| Compound | Space group | Case | Theory | Remark | Hole effective mass (harmonic mean over directions) [m_0] |
|---|---|---|---|---|---|
| orthorhombic LuTiNO$_{2}$ | #74 | - | WC | - | 0.247 |
| monoclinic SbAs$_{5}$S$_{3}$Se$_{6}$ | #8 | +3% strain along [100], no Poisson relaxation | rev-vdW-DF2 | doubtful: the gap is so narrow that the bands may be inverted | 0.267 |